Formula	Symmetry	System	Method	Remark	Slope of the formation energy with tensile biaxial strain in the (110) plane [meV/%]	Slope of the formation energy with tensile strain under uniaxial stress along [100] [meV/%]
niobium (Nb)	Im-3m, cubic	Ga_Nb defect	PBEsol	this method makes the host too soft in shear; this method missed its lab check	17	11